Y<sub>8</sub>Cl<sub>7</sub>F, two-dimensional structure by DFT (PBEsol) (remark: doubtful) -> work function 4.65 eV
D022 Ni<sub>3</sub>V(100) surface, t<sub>film</sub> = 7.0 Å by DFT (PBEsol) -> work function 4.84 eV
Co<sub>2</sub>SrAs<sub>2</sub>(101) surface (I4/mmm), t<sub>film</sub> = 11.1 Å by DFT (PBEsol) -> work function 4.30 eV
η-Hf<sub>3</sub>N<sub>2</sub>(11-20) surface (R-3m), t<sub>film</sub> = 9.6 Å by r2SCAN meta-GGA -> work function 3.18 eV